ZnGaAsS (space group R3m), +1.5% biaxial strain in the (0001) plane
functional: LDA
E_strain: 4.773 meV atom⁻¹
average of the two in-plane principal stresses (tension taken as positive): 2.458 GPa

Sb₃Se₂ (space group R-3m), -3.6% biaxial strain in the (0001) plane
functional: PBEsol+SOC
remark: doubtful
E_strain: 15.61 meV atom⁻¹

CaMg₂CdO₄ (space group Cmmm), -3% biaxial strain in the (001) plane
functional: r²SCAN+D3(BJ)-ATM
E_strain: 20.03 meV atom⁻¹
average of the two in-plane principal stresses (tension taken as positive): -9.576 GPa

K₂Cd₂OSe₂ (space group C2/m), -1.5% biaxial strain in the (010) plane
functional: r2SCAN
E_strain: 2.009 meV atom⁻¹
average of the two in-plane principal stresses (tension taken as positive): -0.858 GPa

CoPtF6 (space group R-3), +1.6% biaxial strain in the (10-10) plane, other dimensions held
functional: SevenNet-l3i5 (machine-learned potential)
E_strain: 1.728 meV atom⁻¹
average of the two in-plane principal stresses (tension taken as positive): 1.230 GPa

Co₄P₄SeS₃ (space group R3), +2.4% biaxial strain in the (10-10) plane
functional: PBEsol
E_strain: 16.43 meV atom⁻¹
average of the two in-plane principal stresses (tension taken as positive): 8.032 GPa

hafnia (space group Pca2₁), -1% uniaxial strain along [010]
functional: PBEsol
E_strain: 1.179 meV atom⁻¹
uniaxial stress σ (positive in tension): -3.235 GPa

Al3BP3As (space group Pmm2), +0.5% biaxial strain in the (001) plane
functional: r2SCAN
E_strain: 0.463 meV atom⁻¹
average of the two in-plane principal stresses (tension taken as positive): 0.812 GPa

Rb₂CsKAg₄S₄ (space group C2/m), +2% biaxial strain in the (100) plane, other dimensions held
functional: PBEsol
E_strain: 7.946 meV atom⁻¹
average of the two in-plane principal stresses (tension taken as positive): 2.291 GPa

InAlAsSb (space group Pmm2), -1.2% biaxial strain in the (100) plane
functional: PET-MAD-S 1.6 (machine-learned potential)
E_strain: 2.838 meV atom⁻¹
average of the two in-plane principal stresses (tension taken as positive): -1.297 GPa

Ga₄N₃As (space group P3m1), +3% biaxial strain in the (10-10) plane
functional: SevenNet-l3i5 (machine-learned potential)
E_strain: 11.52 meV atom⁻¹
average of the two in-plane principal stresses (tension taken as positive): 4.262 GPa

InGa₄P₃As₂ (space group R3m), +1.5% uniaxial strain along [11-20], other dimensions held
functional: r2SCAN
E_strain: 2.227 meV atom⁻¹
uniaxial stress σ (positive in tension): 2.102 GPa

zinc-blende cadmium telluride (space group F-43m), +3% uniaxial strain along [110]
functional: SCAN+rVV10
E_strain: 2.698 meV atom⁻¹
uniaxial stress σ (positive in tension): 1.014 GPa

HfPtNiZn (space group F-43m), -1% biaxial strain in the (111) plane
functional: PET-OMat-S (machine-learned potential)
E_strain: 1.555 meV atom⁻¹
average of the two in-plane principal stresses (tension taken as positive): -1.435 GPa

CdGa₄P₄Se (space group R3m), +0.5% uniaxial strain along [0001]
functional: r2SCAN
E_strain: 0.257 meV atom⁻¹
uniaxial stress σ (positive in tension): 0.763 GPa

C40 CrSi2 (space group P6222), -3.6% uniaxial strain along [0001]
functional: MS1
E_strain: 20.62 meV atom⁻¹
uniaxial stress σ (positive in tension): -16.22 GPa

Cs₂YbCl₄ (space group I4/mmm), +0.75% biaxial strain in the (001) plane
functional: LDA
E_strain: 0.663 meV atom⁻¹
average of the two in-plane principal stresses (tension taken as positive): 0.439 GPa

Co₂HfGa (space group P4/mmm), +3% biaxial strain in the (001) plane
functional: HSE06
remark: doubtful: the cells may be in different spin or electronic states, so their differences needn't come from the stated change
E_strain: -206.7 meV atom⁻¹

CdSn₂Se₂Te (space group P3m1), +3% biaxial strain in the (0001) plane, other dimensions held
functional: PBEsol
E_strain: 17.67 meV atom⁻¹
average of the two in-plane principal stresses (tension taken as positive): 3.374 GPa

L21 MnFe₂Si, +1.6% biaxial strain in the (110) plane
functional: r2SCAN
remark: doubtful
E_strain: 36.54 meV atom⁻¹
average of the two in-plane principal stresses (tension taken as positive): 1.943 GPa

RbBrF₂ (space group P6₃/mmc), +1% biaxial strain in the (0001) plane
functional: revTPSS
E_strain: -0.422 meV atom⁻¹
average of the two in-plane principal stresses (tension taken as positive): 0.163 GPa

Ba₂MgCd₃Ge₄ (space group C222), +1% biaxial strain in the (001) plane
functional: HSE06
E_strain: 1.301 meV atom⁻¹
average of the two in-plane principal stresses (tension taken as positive): 0.811 GPa

lanthanum lutetium oxide (space group Pnma), +2% uniaxial strain along [100]
functional: r2SCAN
E_strain: 3.584 meV atom⁻¹
uniaxial stress σ (positive in tension): 3.950 GPa

KSr₂O₆I (space group R-3), -0.75% biaxial strain in the (11-20) plane
functional: LDA
remark: doubtful: the cells may differ in a second way, such as a distortion that only some of them made, so their differences needn't come from the stated change
E_strain: -0.175 meV atom⁻¹
average of the two in-plane principal stresses (tension taken as positive): -0.620 GPa

HgGa₄Sb₄Te (space group R3m), +2% uniaxial strain along [11-20]
functional: PBEsol
E_strain: 2.401 meV atom⁻¹
uniaxial stress σ (positive in tension): 1.296 GPa

Ga₃AlPN₃ (space group Pm), -0.8% uniaxial strain along [100]
functional: SevenNet-0 (machine-learned potential)
E_strain: 0.407 meV atom⁻¹
uniaxial stress σ (positive in tension): -1.188 GPa

Ga₂Se₂Te (space group I4₁md), +1% uniaxial strain along [001]
functional: r2SCAN
E_strain: 0.370 meV atom⁻¹
uniaxial stress σ (positive in tension): 0.404 GPa

IrAsTe (space group Pmn2₁), +2% biaxial strain in the (100) plane, other dimensions held
functional: LDA
E_strain: 16.15 meV atom⁻¹
average of the two in-plane principal stresses (tension taken as positive): 6.122 GPa

Ba₂Tl₂O₅ (space group Ima2), +1.2% biaxial strain in the (001) plane
functional: PBEsol
E_strain: 2.146 meV atom⁻¹
average of the two in-plane principal stresses (tension taken as positive): 1.582 GPa

1T-vanadium disulfide, +2.4% uniaxial strain along [11-20], other dimensions held
functional: LDA
remark: doubtful
E_strain: 5.755 meV atom⁻¹
uniaxial stress σ (positive in tension): 4.807 GPa

magnesium boron nitride (space group P4/mmm), -0.8% biaxial strain in the (001) plane
functional: MS0
E_strain: 1.554 meV atom⁻¹
average of the two in-plane principal stresses (tension taken as positive): -2.488 GPa

VPd (space group Pmma), -0.75% uniaxial strain along [100]
functional: MEAM (force field)
E_strain: 0.566 meV atom⁻¹
uniaxial stress σ (positive in tension): -1.691 GPa